DFT results

compound & symmetry & case & functional & remark & result \\
\hline
monoclinic magnesium tungstate & - & under biaxial strain of -1% in the (001) plane & PET-OMAD-S (machine-learned potential) & - & wavenumber of the lowest-lying optical phonon at the Brillouin zone centre (negative if imaginary) 97.57 1/cm \\
CaGa$_3$ & Pm-3m, cubic & - & DFT-PBEsol & - & ΔE$_f$ -0.33 eV/atom \\
ordered HgBr$_{1.5}$I$_{0.5}$ & Cm, monoclinic & at p = 1 GPa & HSE06+D3 & - & wavenumber of the lowest-lying optical phonon at the Brillouin zone centre (negative if imaginary) 12.61 1/cm \\
Y$_3$Ag$_2$In & P4/mmm, tetragonal & - & DFT-r2SCAN & - & average volume per atom 24.8 Å³ per atom \\
RhCuAl4 & P3m1 & - & DFT-PBEsol & - & (ρλ)_ab 9.957 10⁻¹⁶ Ω m²; ρλ product along [001] 9.590 10⁻¹⁶ Ω m²; Poisson's ratio (Hill) 0.277; polycrystalline longitudinal sound velocity 6.047 km/s; S-wave velocity of the polycrystalline material 3.358 km/s; Debye characteristic temperature from elastic data 454.6 K \\
ordered Sn$_{0.5}$Ge$_{0.5}$O$_2$ & P2$_1$2$_1$2, orthorhombic & - & DFT-r2SCAN & - & ΔE$_f$ -1.77 eV/atom \\
ZnIn$_2$SiN$_4$ & I-42m, tetragonal & - & DFT-r2SCAN & - & wavenumber of the lowest-lying optical phonon at the Brillouin zone centre (negative if imaginary) 145.5 1/cm; ⟨ε$_∞$⟩ 6.007; orientationally averaged refractive index in the long-wavelength limit 2.451 \\
MgCaO$_2$ & R-3m, rhombohedral & under biaxial strain of -0.8% in the (0001) plane & DFT-PBEsol & - & average volume per atom 11.3 Å³ per atom \\
ordered Ga$_{0.5}$Al$_{0.5}$N & Pmc2$_1$, orthorhombic & under biaxial strain of -2% in the (001) plane & DFT-HSE06 & - & average volume per atom 10.5 Å³ per atom \\
Co5Ge & P2/m & - & AM05 & - & net spin moment 1.09 μB per atom \\
ordered In$_{0.5}$Ga$_{0.5}$AsO$_4$ & P-1, triclinic & in the InGaSb$_2$O$_8$ lattice & optB86b-vdW & - & calculated electronic band gap 0.00 eV \\
TiNbVBi & I4/mmm & -1% biaxial strain in the (100) plane & DFT (LDA) & - & calculated electronic band gap 0.00 eV \\
MgZnPb2As4 & I-4 & +1.2% uniaxial strain along [100] & DFT-PBEsol & without LO-TO splitting & maximum zone-center phonon frequency (no LO-TO splitting) 296 1/cm \\
Ge$_5$SnS$_5$Te & P3m1, trigonal & under biaxial strain of -3.6% in the (0001) plane & rVV10 & - & half-trace of the in-plane stress tensor (compression negative) -1.222 GPa \\
SnPb3SSe3 & R3m & - & PET-OMat-S (machine-learned potential) & without LO-TO splitting & maximum zone-center phonon frequency (no LO-TO splitting) 194 1/cm \\
LaAuSe2 & C2/m & - & DFT-r2SCAN & - & average volume per atom 30.6 Å³ per atom \\
Cd$_3$Sc$_3$As$_3$SeS$_2$ & Cm, monoclinic & - & DFT-r2SCAN & doubtful & hole eff. mass (directional harmonic avg.) 1.690 m₀ \\
MgLaPd$_2$Si & I-4m2, tetragonal & - & DFT (LDA) & - & average volume per atom 18.8 Å³ per atom \\
LaY$_3$PSbBi$_2$ & Pm, monoclinic & - & DFT-HSE06 & - & ΔE$_f$ -1.36 eV/atom \\
ZrPt$_2$Ni & P4/mmm, tetragonal & - & LAK & - & average DOS within approximately ±0.4 eV of the Fermi level 0.338 states/eV per atom \\
Cs$_6$OTe$_2$ & P-3m1, trigonal & - & vdW-DF3-opt2 & - & average volume per atom 40.8 Å³ per atom \\
MoRh$_2$Cu & Pmmm, orthorhombic & - & DFT-PBEsol & without LO-TO splitting & maximum zone-center phonon frequency (no LO-TO splitting) 236 1/cm \\
Al$_4$NSb$_3$ & I-42m, tetragonal & ε_[110] = +3%, uniaxial & DFT-r2SCAN & - & average Poisson strain -0.831 % \\
Co$_4$Al$_2$InGe & Pmmm, orthorhombic & - & PET-OMat-S (machine-learned potential) & - & average volume per atom 12.7 Å³ per atom \\